{"compound": "α-In2Se3-structured bilayer Ga2S3 with cation coordination 4-6-6-4 and site sequence AbBcA BaCcB from bottom to top", "system": "site order: bottom to top, uppercase = anion", "method": "HSE06 on r2SCAN+rVV10 geometries", "remark": "not checked against measurements", "mean electrostatic potential at the upper layer's atoms minus the lower's [mV]": 13.2}
{"compound": "a parallel bilayer of BN in Ab Bc stacking", "system": "under a vertical pressure of 4 GPa, sites lettered from the bottom, anions in capitals", "method": "HSE06 on r2SCAN+rVV10 geometries", "remark": "not checked against measurements", "mean electrostatic potential at the upper layer's atoms minus the lower's [mV]": 200.1}